First-principles data

Calculations on B2NP in P3m1, no. 156 with MACE-MPA-0 (machine-learned potential) yield an elastic stiffness constant C44 of 87.11 GPa, a VRH Poisson's ratio of 0.290, an estimated Vickers hardness (empirical correlation) of 13.83 GPa, a longitudinal wave speed cL in a polycrystal of 10.07 km s⁻¹, a speed of sound (shear waves, polycrystal) of 5.480 km s⁻¹ and a θD^el of 872.9 K. Calculations on NbHf4N5 in R-3m, no. 166 with MACE-MPA-0 (machine-learned potential) yield an elastic stiffness constant C44 of 150.6 GPa, a VRH Poisson's ratio of 0.308, a longitudinal wave speed cL in a polycrystal of 5.934 km s⁻¹, a speed of sound (shear waves, polycrystal) of 3.123 km s⁻¹ and a θD^el of 460.1 K. Calculations on LiFe6Ge3Si in R3m with MACE-MPA-0 (machine-learned potential) yield an elastic stiffness constant C44 of 39.42 GPa. Calculations on PtRhMo6 in P4/mmm, no. 123 with PET-MAD-S 1.6 (machine-learned potential) yield an elastic stiffness constant C44 of 105.5 GPa, a VRH Poisson's ratio of 0.382, a longitudinal wave speed cL in a polycrystal of 5.078 km s⁻¹, a speed of sound (shear waves, polycrystal) of 2.220 km s⁻¹ and a θD^el of 300.9 K. Calculations on Zn4S2SeTe in P3m1, no. 156 with Stillinger-Weber (force field) yield an elastic stiffness constant C44 of 30.60 GPa, a VRH Poisson's ratio of 0.327, a longitudinal wave speed cL in a polycrystal of 5.492 km s⁻¹, a speed of sound (shear waves, polycrystal) of 2.784 km s⁻¹ and a θD^el of 326.5 K. With MACE-MPA-0+D3(BJ) (machine-learned potential), we obtain for SnMg2GeO6 in R3, no. 146 an elastic stiffness constant C44 of 102.9 GPa. Calculations on VTi2 in P-6m2, no. 187 with SevenNet-0 (machine-learned potential) yield an elastic stiffness constant C44 of 11.11 GPa, a VRH Poisson's ratio of 0.422, a longitudinal wave speed cL in a polycrystal of 5.200 km s⁻¹, a speed of sound (shear waves, polycrystal) of 1.905 km s⁻¹ and a θD^el of 256.4 K. As measured, Pt3In (Pm-3m) has a Debye temperature of 272 K (Cu3Au type, calorimetric, extrapolated to 0 K). Calculations on L12 Pt3In in Pm-3m with PBE yield an elastic stiffness constant C44 of 85.42 GPa, a VRH Poisson's ratio of 0.347, a longitudinal wave speed cL in a polycrystal of 4.076 km s⁻¹, a speed of sound (shear waves, polycrystal) of 1.975 km s⁻¹ and a θD^el of 258.6 K. With PET-OMat-S (machine-learned potential), we obtain for AlY4InN6 in P3m1, no. 156 an elastic stiffness constant C44 of 48.65 GPa, a VRH Poisson's ratio of 0.359, a longitudinal wave speed cL in a polycrystal of 5.904 km s⁻¹, a speed of sound (shear waves, polycrystal) of 2.766 km s⁻¹ and a θD^el of 363.1 K. Calculations on lithium bismuthate in R-3c, no. 167 with MACE-MPA-0 (machine-learned potential) yield an elastic stiffness constant C44 of 55.79 GPa, a VRH Poisson's ratio of 0.292, a longitudinal wave speed cL in a polycrystal of 4.955 km s⁻¹, a speed of sound (shear waves, polycrystal) of 2.683 km s⁻¹ and a θD^el of 384.2 K. Calculations on YCdInO4 in R3m with SevenNet-0 (machine-learned potential) yield an elastic stiffness constant C44 of 27.15 GPa, a VRH Poisson's ratio of 0.382, a longitudinal wave speed cL in a polycrystal of 5.098 km s⁻¹, a speed of sound (shear waves, polycrystal) of 2.228 km s⁻¹ and a θD^el of 299.5 K. Calculations on CuPt-ordered GaInAs2 with MACE-MPA-0 (machine-learned potential) yield an elastic stiffness constant C44 of 20.41 GPa, a VRH Poisson's ratio of 0.312, an estimated Vickers hardness (empirical correlation) of 3.459 GPa, a longitudinal wave speed cL in a polycrystal of 4.023 km s⁻¹, a speed of sound (shear waves, polycrystal) of 2.104 km s⁻¹ and a θD^el of 234.1 K. With PBEsol, we obtain for BiMg3H3 in Pm-3m, no. 221 an elastic stiffness constant C44 of 18.06 GPa, a VRH Poisson's ratio of 0.239, a longitudinal wave speed cL in a polycrystal of 4.623 km s⁻¹, a speed of sound (shear waves, polycrystal) of 2.706 km s⁻¹ and a θD^el of 323.4 K. In the lab, TiNi2Al (Fm-3m) shows a Debye temperature of 411 K (Heusler). Calculations on TiNi2Al in Fm-3m with r2SCAN yield an elastic stiffness constant C44 of 104.9 GPa, a VRH Poisson's ratio of 0.321, a longitudinal wave speed cL in a polycrystal of 6.615 km s⁻¹, a speed of sound (shear waves, polycrystal) of 3.398 km s⁻¹ and a θD^el of 488.2 K. With PBEsol, we obtain for In4AsSb3 in P-4m2, no. 115 an elastic stiffness constant C44 of 28.24 GPa, a VRH Poisson's ratio of 0.295, an estimated Vickers hardness (empirical correlation) of 3.255 GPa, a longitudinal wave speed cL in a polycrystal of 3.621 km s⁻¹, a speed of sound (shear waves, polycrystal) of 1.951 km s⁻¹ and a θD^el of 202.2 K. With PET-MAD-S 1.6 (machine-learned potential), we obtain for Ga2CS in P3m1, no. 156 an elastic stiffness constant C44 of 36.86 GPa, a VRH Poisson's ratio of 0.239, a longitudinal wave speed cL in a polycrystal of 5.996 km s⁻¹, a speed of sound (shear waves, polycrystal) of 3.511 km s⁻¹ and a θD^el of 459.8 K. With MACE-MPA-0 (machine-learned potential), we obtain for Hf4MoN5 in R-3m an elastic stiffness constant C44 of 139.7 GPa, a VRH Poisson's ratio of 0.319, a longitudinal wave speed cL in a polycrystal of 5.737 km s⁻¹, a speed of sound (shear waves, polycrystal) of 2.958 km s⁻¹ and a θD^el of 437.4 K. Experimentally, Au (Fm-3m) has a C44 of 42 GPa (fcc, 298 K), a Poisson's ratio of 0.42 (hard drawn), a longitudinal speed of sound of 3.281 km/s (298 K), a transverse speed of sound of 1.2 km/s (approximate) and a Debye temperature of 165 K (fcc, 0 K, calorimetric). Calculations on Au in Fm-3m with TPSS yield an elastic stiffness constant C44 of 40.86 GPa, a VRH Poisson's ratio of 0.423, a longitudinal wave speed cL in a polycrystal of 3.275 km s⁻¹, a speed of sound (shear waves, polycrystal) of 1.199 km s⁻¹ and a θD^el of 156.3 K. With MACE-MPA-0+D3(BJ) (machine-learned potential), we obtain for In4Se3S in P3m1, no. 156 an elastic stiffness constant C44 of 9.81 GPa and a VRH Poisson's ratio of 0.286. Calculations on Ge4Te3Se in R3m, no. 160 with PET-OMat-S (machine-learned potential) yield an elastic stiffness constant C44 of 24.88 GPa, a VRH Poisson's ratio of 0.244, a longitudinal wave speed cL in a polycrystal of 3.035 km s⁻¹, a speed of sound (shear waves, polycrystal) of 1.766 km s⁻¹ and a θD^el of 193.3 K. Calculations on CdHgSeTe in R3m, no. 160 with SevenNet-l3i5+D3(BJ) (machine-learned potential) yield an elastic stiffness constant C44 of 8.46 GPa, a VRH Poisson's ratio of 0.387, a longitudinal wave speed cL in a polycrystal of 2.845 km s⁻¹, a speed of sound (shear waves, polycrystal) of 1.221 km s⁻¹ and a θD^el of 129.4 K. Calculations on Sn2Ge3Si3 in P3m1, no. 156 with MACE-MPA-0 (machine-learned potential) yield an elastic stiffness constant C44 of 26.13 GPa. Calculations on InAl2P2As in P3m1 with SevenNet-l3i5 (machine-learned potential) yield an elastic stiffness constant C44 of 27.27 GPa, a VRH Poisson's ratio of 0.276, an estimated Vickers hardness (empirical correlation) of 4.933 GPa, a longitudinal wave speed cL in a polycrystal of 5.398 km s⁻¹, a speed of sound (shear waves, polycrystal) of 3.004 km s⁻¹ and a θD^el of 348.4 K. Calculations on CdHgTe2 in P3m1 with PBEsol yield an elastic stiffness constant C44 of 11.27 GPa, a VRH Poisson's ratio of 0.354, a longitudinal wave speed cL in a polycrystal of 2.941 km s⁻¹, a speed of sound (shear waves, polycrystal) of 1.399 km s⁻¹ and a θD^el of 143.9 K.